DFT results

[DFT-r2SCAN] Ag at the Σ13 (431)[-111] STGB in fcc Cu, Γ = 1/0.98 atoms/nm² (remark: this method missed its lab check): min E_seg vs. substitutional solute in bulk Cu (E_seg < 0: segregation favored) = -0.64 eV